First-principles data

## tetragonal PdCu₂H₂ (I4̄m2)
r2SCAN results
computed band gap: 0.00 eV

## rhombohedral BaZr(BO₃)₂ (R3̄)
r2SCAN results
highest vibration at Γ, without the longitudinal shift: 1254 cm⁻¹
strongest Raman line between 120 and 400 cm⁻¹: 369 cm⁻¹
scattering efficiency of the strongest Raman line between 120 and 400 cm⁻¹: 73.1 10⁻⁹ per cm and steradian
scattering efficiency of all the Raman lines between 120 and 400 cm⁻¹, longitudinal ones aside: 165.2 10⁻⁹ per cm and steradian
share of the strongest Raman line between 120 and 400 cm⁻¹ in the spectrum's area: 31 %

## monoclinic KNi₂AlO₆ (C2/m), temperature: 300
Boltzmann equation in PET-OMat, on a structure that the potential relaxed and DFT didn't results
share of the lattice thermal conductivity that is tunnelling between modes at 300 K by the Boltzmann equation in a learned potential: 2 %
share of the heat-carrying phonons' scattering that is by four-phonon collisions at 300 K by the Boltzmann equation in a learned potential: 8 %
free path beyond which half of the heat is carried at 300 K by the Boltzmann equation in a learned potential: 19.7 nm

## rhombohedral NaSr₃TaO₆ (R3̄c)
r2SCAN results
energy of formation: -3.05 eV/atom

## elpasolite Cs₂KGaF₆
r2SCAN, of the electrons alone, at long wavelengths results
refractive index: 1.490
birefringence: 0.000

## tetragonal NaPa₂TaO₈ (I4̄2m)
HSE06 results
computed least direct gap: 4.75 eV

## monoclinic Ga₂Se₅ (P2₁)
the Wannier-Mott model (on r2SCAN's masses and permittivity) results
radius of the exciton by the Wannier-Mott model: 9.9 Å
binding energy of the exciton by the Wannier-Mott model: 0.112 eV

## trigonal Mg₉Se₈I₂ (P3̄m1)
r2SCAN+rVV10 results
lowest optical vibration at Γ: 18 cm⁻¹
highest vibration at Γ, with the longitudinal shift: 360 cm⁻¹
least principal static permittivity: 10.58

## Ti2H (Pn-3m)
r2SCAN results
density: 4.24 g/cm³
energy above competing phases: 45 meV/atom
states at Fermi level: 0.72 per eV per atom

## orthorhombic Ac₂NiPd (Amm2)
PBEsol with the coupling to phonons results
Sommerfeld coefficient γ: 9.22 mJ/(mol K²)

## monoclinic AsOBr (P2₁/c)
HSE06 results
computed band gap: 2.85 eV

## Cu2ZnSnS4 (I-4)
r2SCAN+rVV10 results
net moment: 0.00 μB/atom

## hexagonal ZnThN₂ (P6₃/mmc), temperature: 300
r2SCAN results
lattice thermal conductivity in its best direction at 300 K by the Boltzmann equation in r2SCAN: 20.31 W/(m K)
lattice thermal conductivity in its worst direction at 300 K by the Boltzmann equation in r2SCAN: 19.43 W/(m K)
ratio of the best direction's lattice thermal conductivity to the worst's at 300 K by the Boltzmann equation in r2SCAN: 1.05
mean lattice thermal conductivity with one isotope of each element at 300 K by the Boltzmann equation in r2SCAN: 20.12 W/(m K)
mean width of the phonons, as a share of their frequency, at 300 K by the Boltzmann equation in r2SCAN: 1.7 %
share of the lattice thermal conductivity that is tunnelling between modes at 300 K by the Boltzmann equation in r2SCAN: 1 %

## trigonal LiLaPo₂ (P3̄m1)
r2SCAN+rVV10 results
volume: 33.6 Å³/atom

## hexagonal Cs₂Mo₃As₃ (P6̄m2)
a learned potential, quasi-harmonic to first order, on a structure that the potential relaxed and DFT didn't results
mean linear thermal expansion at 300 K by a learned potential: 15.2 10⁻⁶/K
mean linear thermal expansion from 300 to 1000 K by a learned potential: 15.5 10⁻⁶/K
mean Grüneisen parameter at 300 K by a learned potential: 1.17
thermal pressure coefficient at 300 K by a learned potential: 1.68 MPa/K
thermal expansion along a at 300 K by a learned potential: 17.4 10⁻⁶/K
thermal expansion along b at 300 K by a learned potential: 17.4 10⁻⁶/K

## rhombohedral ThH₂Br₂ (R3̄m)
HSE06 results
computed band gap: 3.60 eV